Within r²SCAN, wurtzite-structure Al₀.₆₇Sc₀.₃₃N with 12.5% cation-site occupancy by germanium and 4.17% charge-compensating metal-site vacancies (unstressed, disorder represented by a single Al₂₄Sc₁₆Ge₆N₄₈ quasirandom cell) (remark: the same calculation in r2SCAN+rVV10 missed its lab check) is found to have a squared thickness-mode coupling factor k_t² of 16.5 %.
wurtzite GaN with Mg on 16.7% of the cation sites and Zr on 16.7% of the cation sites ((0001) film at +2% biaxial strain, one quasi-random Ga32Mg8Zr8N48 cell) was studied in r²SCAN (remark: not checked against measurements), where its squared thickness-mode coupling factor k_t² equals 16.4 %.
w-Al₀.₇₅Sc₀.₂₅N with Mg at 12.5% of the metal sites and charge-balancing vacancies at 4.17% of the N sites (unstressed, disorder represented by a single Al₃₀Sc₁₂Mg₆N₄₆ quasirandom cell) was studied in r2SCAN+rVV10 (remark: this method missed its lab check), where its squared thickness-mode coupling factor k_t² equals 22.7 %.
Within HSE, lanthanum-doped wurtzite AlN (16.7% of cation sites) with dopants only in alternate basal planes (Al₄₀La₈N₄₈ periodic cell, no epitaxial constraint, relaxed lattice) (remark: the same calculation in r2SCAN+rVV10 missed its lab check) is found to have a squared thickness-mode coupling factor k_t² of 3.9 %.
Within LDA, wz-GaN:Mg,Zr with 8.33% Mg and 8.33% Zr as percentages of all cation sites ((0001) film, +2% biaxial strain, one Ga₄₀Mg₄Zr₄N₄₈ SQS) (remark: not checked against measurements) is found to have a squared thickness-mode coupling factor k_t² of 7.4 %.
B-substituted wurtzite Ga₀.₇₅Sc₀.₂₅N (4.17% cation-site substitution) (unstressed, disorder represented by a single Ga₃₄Sc₁₂B₂N₄₈ quasirandom cell) was studied in LDA (remark: not checked against measurements), where its squared thickness-mode coupling factor k_t² equals 7.2 %.
wz-AlN:B,Gd with 16.7% B and 16.7% Gd as percentages of all cation sites (unstressed, disorder represented by a single Al₃₂B₈Gd₈N₄₈ quasirandom cell) was studied in r²SCAN (remark: the same calculation in r2SCAN+rVV10 missed its lab check), where its squared thickness-mode coupling factor k_t² equals 6.3 %.
Gd-substituted wurtzite GaN (4.17% cation-site substitution) (unstressed, disorder represented by a single Ga₄₆Gd₂N₄₈ quasirandom cell) was studied in LDA (remark: not checked against measurements), where its squared thickness-mode coupling factor k_t² equals 2.2 %.
wurtzite-structure ZnO with 12.5% cation-site occupancy by aluminum and 6.25% charge-compensating metal-site vacancies (unstressed, disorder represented by a single Zn₃₉Al₆O₄₈ quasirandom cell) was studied in LDA (remark: not checked against measurements), where its squared thickness-mode coupling factor k_t² equals 9.1 %.
wurtzite Al0.75Sc0.25N with Hf on 2.08% of the cation sites and C on 2.08% of the anion sites (stress-free, one quasi-random Al35Sc12HfCN47 cell) was studied in GGA-PBEsol (remark: the same calculation in r2SCAN+rVV10 missed its lab check), where its squared thickness-mode coupling factor k_t² equals 20.6 %.
Sc-doped wurtzite GaN with Sc on 41.7% of cation sites, filling adjacent (0001) planes one after another (Ga₂₈Sc₂₀N₄₈ periodic cell, no epitaxial constraint, relaxed lattice) was studied in r2SCAN+rVV10 (remark: not checked against measurements), where its squared thickness-mode coupling factor k_t² equals 4.1 %.
wurtzite AlN with La on 8.33% of the cation sites ((0001) film at 0% biaxial strain, one quasi-random Al44La4N48 cell) was studied in GGA-PBEsol (remark: the same calculation in r2SCAN+rVV10 missed its lab check), where its squared thickness-mode coupling factor k_t² equals 7.2 %.
wurtzite Al0.67Sc0.33N with B on 4.17% of the cation sites (stress-free, one quasi-random Al30Sc16B2N48 cell) was studied in HSE (remark: the same calculation in r2SCAN+rVV10 missed its lab check), where its squared thickness-mode coupling factor k_t² equals 23.3 %.
Within LDA, wz-ZnO:Li,Ga with 8.33% Li and 8.33% Ga as percentages of all cation sites (unstressed, disorder represented by a single Zn₄₀Li₄Ga₄O₄₈ quasirandom cell) (remark: not checked against measurements) is found to have a squared thickness-mode coupling factor k_t² of 8.3 %.
wz-AlN:Mg,Si with 8.33% Mg and 8.33% Si as percentages of all cation sites (unstressed, disorder represented by a single Al₄₀Mg₄Si₄N₄₈ quasirandom cell) was studied in HSE (remark: the same calculation in r2SCAN+rVV10 missed its lab check), where its squared thickness-mode coupling factor k_t² equals 7.1 %.
w-Al₀.₈₃Sc₀.₁₇N with 12.5% O on the anion sublattice and 4.17% compensating vacancies on the cation sublattice (unstressed, disorder represented by a single Al₃₈Sc₈N₄₂O₆ quasirandom cell) was studied in LDA (remark: the same calculation in r2SCAN+rVV10 missed its lab check), where its squared thickness-mode coupling factor k_t² equals 18.0 %.
wurtzite AlN with In on 16.7% of the cation sites ((0001) film at -1% biaxial strain, one quasi-random Al40In8N48 cell) was studied in LDA (remark: the same calculation in r2SCAN+rVV10 missed its lab check), where its squared thickness-mode coupling factor k_t² equals 4.7 %.
B-substituted wurtzite AlN (4.17% cation-site substitution) ((0001) film, +2% biaxial strain, one Al₄₆B₂N₄₈ SQS) was studied in GGA-PBEsol (remark: the same calculation in r2SCAN+rVV10 missed its lab check), where its squared thickness-mode coupling factor k_t² equals 12.5 %.
wz-GaN:Mg,Hf with 25% Mg and 25% Hf as percentages of all cation sites (unstressed, disorder represented by a single Ga₂₄Mg₁₂Hf₁₂N₄₈ quasirandom cell) was studied in LDA (remark: not checked against measurements), where its squared thickness-mode coupling factor k_t² equals 25.0 %.
wz-Zn₀.₆₇Mg₀.₃₃O with 6.25% of the O sites vacant and no compensating defects (unstressed, disorder represented by a single Zn₃₂Mg₁₆O₄₅ quasirandom cell) was studied in r2SCAN+rVV10 (remark: not checked against measurements), where its squared thickness-mode coupling factor k_t² equals 11.5 %.
Within r2SCAN+rVV10, wz-AlN:Ca,Zr with 16.7% Ca and 16.7% Zr as percentages of all cation sites ((0001) film, -2% biaxial strain, one Al₃₂Ca₈Zr₈N₄₈ SQS) (remark: this method missed its lab check) is found to have a squared thickness-mode coupling factor k_t² of 6.1 %.
wz-ZnO:Li,In with 4.17% Li and 4.17% In as percentages of all cation sites (unstressed, disorder represented by a single Zn₄₄Li₂In₂O₄₈ quasirandom cell) was studied in r2SCAN+rVV10 (remark: not checked against measurements), where its squared thickness-mode coupling factor k_t² equals 10.2 %.
Within r2SCAN+rVV10, wz-GaN:Mg,Ti with 8.33% Mg and 8.33% Ti as percentages of all cation sites (unstressed, disorder represented by a single Ga₄₀Mg₄Ti₄N₄₈ quasirandom cell) (remark: not checked against measurements) is found to have a squared thickness-mode coupling factor k_t² of 2.7 %.
wurtzite AlN doped with 25% Sc on the cation sites, with the dopants aligned in continuous columns along the c axis (Al₃₆Sc₁₂N₄₈ periodic cell, no epitaxial constraint, relaxed lattice) was studied in r²SCAN (remark: the same calculation in r2SCAN+rVV10 missed its lab check), where its squared thickness-mode coupling factor k_t² equals 14.2 %.